First-principles data

| Formula | Symmetry | System | Theory | Isotropic ¹¹B hyperfine coupling constant [MHz] | ¹¹B anisotropic hyperfine constant b (A∥ = a + 2b) [MHz] | ¹¹B quadrupolar coupling constant CQ [MHz] | Spin density integrated over the atom's Voronoi cell [electrons] |
|---|---|---|---|---|---|---|---|
| BN | #216 | vacancy-silicon pair (V_N–Si_B), charge -1, spin 1/2, about C1 symmetry, nucleus: B with 3 N at 1.54 to 1.56 Å and 1 Si at 2.14 Å, with the most spin | PBEsol on HSE06 geometries | 160 | 25.9 | 0.41 | 0.342 |